DFT results

1. ordered Sn$_{0.25}$Ge$_{0.5}$Si$_{0.25}$O$_2$ (space group P2/m): rigid-ion Morse (force field) (remark: doubtful: the cell and its end members may not have kept one structure) ΔH$_{mix}$ relative to Ge$_3$SiO$_8$ (P2/m) and Sn$_3$SiO$_8$ (P2/m) 25.44 meV atom⁻¹